DFT results

formula	symmetry	case	theory	calculated minimum direct band gap [eV]
TlAlPAs	Cm	cell parameters taken from InAlPAs	GW (G₀W₀@r²SCAN)	1.052